formula, system, functional, remark, result
"heavily arsenic-doped ZnO (P63mc, 6.25% of the zinc replaced, 2.6×10²¹ dopant atoms/cm³)", "neutral dopant array, unrelaxed cell (undoped r2SCAN lattice), site symmetry m, SOC off", LAK on r²SCAN geometries, "not checked against measurements; the mass is rough, as the band is strongly mixed", "Fermi velocity relative to that of the undoped band, corrected for supercell zone folding 0.84"
amorphous InGaZnO_x (In/Ga/Zn molar ratio 2/1/3), "O atom (bonded to 1 In, 1 Ga and 1 Zn; 2.92 Å from the defect) at an O vacancy holding one H (charge -1; as H on metal; the missing O was bonded to 2 In and 1 Ga; nearest metals Ga at 2.0 Å, In at 2.4 Å, In at 2.4 Å, Zn at 3.1 Å and Ga at 3.1 Å)", LAK on r²SCAN geometries, "such values missed their lab check; a learned potential made the glass; it may ionize in a larger cell; metals trap two of the electrons, and in HSE06 such forms are almost never as stable as charge +1; includes a lasting rearrangement of the glass", ¹⁷O quadrupole coupling C_Q (eQV_zz/h) 5.28 MHz
Rh(C2H4)2Cp adsorbed on Rh(111) precovered with 7.6 CO per nm², surface cell area 1.57 nm², rev-vdW-DF2, -, "shortest interfacial C–Rh bond, adsorbate C to surface Rh 2.16 angstrom; longest intra-adsorbate Rh-C bond length 2.40 angstrom; maximum C-C bond length within the adsorbate 1.49 angstrom"
perovskite SrZrO3 with 1 In for Zr and 1 Ta for Zr in 8 formula units, "lowest arrangement found, stress-free, space group P-1, pseudocubic axes a ≤ b ≤ c", r²SCAN+rVV10, not checked against measurements, unit cell parameter a 4.081 angstrom; unit-cell edge length b 4.089 angstrom; unit-cell dimension c 4.100 angstrom; V per formula unit 68.41 Å3; average M–X–M angle between connected octahedra 156.1 degrees; max. cell-angle deviation from 90° 0.4 degrees
ZB GaAs, "Ga-on-As antisite defect next to a Ga-on-As antisite defect, charge -1, spin 1/2, about C1 symmetry, nucleus: Ga with 4 As at 2.44 to 2.46 Å, 6.13 Å from the atom with the most spin", DD-PBE0 on HSE06 geometries, sensitive to the k-mesh, local spin population from Voronoi analysis 0.029 electrons
reaction TiCpCl3* → TiCl3* + (Cp)* on Si-terminated C54-TiSi2(111) precovered with 17.6 Ti per nm², surface cell area 1.36 nm², optB88-vdW//rev-vdW-DF2, the same calculation in rev-vdW-DF2 missed its lab check on clean surfaces' barriers; DFT didn't follow the whole path, transition-state energy referenced to the vapour-phase reactant -3.92 eV
aminated (001) surface of monoclinic HfO₂ with 3.8 bridging NH₂ and 3.8 bridging OH groups per nm², "F atom (bonded to 2 Hf of the surface) of reacted F2 (split into F (on N) and F (on Hf)), θ = 0.95 nm⁻²", r²SCAN ΔSCF on r²SCAN+rVV10 geometries, "its lab check passed, but had no case like this; the surface is metastable, as it has a lower form; other products may be lower", "F 1s core ionization energy (relative to the vacuum level of the surface with no adsorbate, calibrated using one experimental peak) 689.36 eV"
splitting of adsorbed SiHF into adsorbed SiH and one fluorine adatom on the silicon-terminated (210) face of HfSi (axis lengths b < c < a), -, rev-vdW-DF2, -, "F-Si bond length in the transition state (breaking bond) 2.27 angstrom; imaginary frequency of the transition state (magnitude, rigid slab) 133 1/cm; net atomic Bader charges summed over the adsorbate in the transition state -0.73 e; ZPE(TS) − ZPE(reactant state) -0.02 eV"